{"compound": "Ge3Si11", "space_group": "Imm2, orthorhombic", "system": "under uniaxial strain of +3% in the [100] direction", "method": "DFT-PBEsol", "V/N [Å³ per atom]": 20.9}
{"compound": "LuPb2AsO6", "space_group": "P4/mmm, tetragonal", "method": "CHGNet 0.3.0 (machine-learned potential)", "remark": "without LO-TO splitting", "highest phonon wavenumber at q = 0 (without LO–TO splitting) [1/cm]": 799}
{"compound": "FeSb2", "space_group": "Pnnm, orthorhombic", "system": "input symmetry: Pnn2, No. 34", "method": "rVV10", "remark": "doubtful", "density of states within about 0.2 eV of the Fermi energy [states/eV per atom]": 0.536}
{"compound": "CsCl-type CaHg", "space_group": "Pm-3m, cubic", "method": "MACE-MPA-0 (machine-learned potential)", "V/N [Å³ per atom]": 27.5}
{"compound": "cubic LaH2", "method": "DFT (r2SCAN)", "frequency of the lowest Γ-point optical mode (negative values denote imaginary frequencies) [1/cm]": 804.1}
{"compound": "IrRhPt6", "space_group": "P-6m2, hexagonal", "system": "under biaxial strain of -3.6% in the (0001) plane", "method": "DFT (r2SCAN)", "relative change in the (0001) interplanar spacing [%]": 3.490}
{"compound": "Ag2O", "space_group": "Fm-3m, cubic", "system": "lattice parameters set to Na2O values", "method": "DFT-PBE", "calculated band gap [eV]": 0.00, "lab value": "unstrained Ag2O (Pn-3m): band gap = 1.4 eV"}
{"compound": "Mg2ZrTiO6", "space_group": "I4mm, tetragonal", "method": "DFT-PBEsol", "electron effective mass m* [m_0]": 0.51}
{"compound": "half-Heusler DyPtBi", "system": "(001) in-plane biaxial strain of -2.25%, no out-of-plane cell relaxation", "method": "PET-OMat-S (machine-learned potential)", "total energy per atom referenced to zero strain [meV per atom]": 17.47, "average of the two in-plane principal stresses (tension taken as positive) [GPa]": -5.273}
{"compound": "Th3Ge2", "space_group": "P4/mbm, tetragonal", "system": "(001) in-plane biaxial strain of -2.25%, no out-of-plane cell relaxation", "method": "DFT-PBEsol", "density of states within about 0.2 eV of the Fermi energy [states/eV per atom]": 0.815, "total energy per atom referenced to zero strain [meV per atom]": 18.45, "average of the two in-plane principal stresses (tension taken as positive) [GPa]": -5.397}
{"compound": "B2 TiFe", "method": "TPSS", "density of states within about 0.2 eV of the Fermi energy [states/eV per atom]": 0.250, "Fermi velocity averaged over the Fermi surface [10⁵ m/s]": 5.234}
{"compound": "InAgO", "space_group": "Cmme", "method": "SevenNet-l3i5 (machine-learned potential)", "remark": "doubtful: it relaxed to a cell whose proportions differ from the given one's by over 8%", "bulk elastic modulus [GPa]": 48}